Computed values

With GGA-PBEsol, we obtain for the (110) surface of 3C-SiC [F-43m] (9.3 Å film, hydrogen-capped) an ionization potential (IP) of 5.09 eV.
With HSE, we obtain for a 2D sheet of Ga$_6$Se$_3$TeS$_2$ (remark: doubtful) an ionization potential (IP) of 6.39 eV.
With GGA-PBEsol, we obtain for the (110) surface of NaC [I41/acd] (9.5 Å film) an ionization potential (IP) of 4.90 eV.
With r2SCAN+rVV10, we obtain for a 2D sheet of SnGeS$_2$Se$_2$ [Pm, no. 6] (2-layer slab) (remark: doubtful) an ionization potential (IP) of 6.44 eV.
Experimentally, PbS (Fm-3m) has an ionisation energy of 5 eV (photoemission threshold). With LAK, we obtain for the (11$\bar{2}$0) surface of lead sulfide (PbS) [P6$_3$mc, no. 186] (thickness t = 8.2 Å) an ionization potential (IP) of 4.78 eV.
With HSE06@PBE, we obtain for the (11-20) surface of wurtzite MgSe [P63mc] (8.4 Å film) an ionization potential (IP) of 6.90 eV.
Calculations on a sheet of 1T-PtSe2 [P-3m1] (1 layer) with PBE+D3(BJ) yield an ionization potential (IP) of 5.64 eV.
Calculations on the (11$\bar{2}$0) ScInN$_2$ surface [R$\bar{3}$m, no. 166] (thickness t = 6.5 Å) with GGA-PBEsol yield an ionization potential (IP) of 4.37 eV.
With LDA, we obtain for a sheet of 6H-CdI2 [P3m1] (4 layers) an ionization potential (IP) of 6.31 eV.
Calculations on Sb at the Se position in a sheet of germanium selenide (GeSe) (at an equibiaxial in-plane strain of -1%, 1 of every 16 replaced) with HSE03 (remark: doubtful) yield an ionization potential (IP) of 5.38 eV.
Calculations on the (11$\bar{2}$0) HCdOCl surface [P6$_3$mc, no. 186] (thickness t = 7.3 Å) with r2SCAN+rVV10 yield an ionization potential (IP) of 7.45 eV.
When AlAs (F-43m) is measured, the ionisation energy is 6 eV. With r²SCAN, we obtain for the (11$\bar{2}$0) WZ aluminum arsenide surface (thickness t = 8.0 Å) an ionization potential (IP) of 5.81 eV.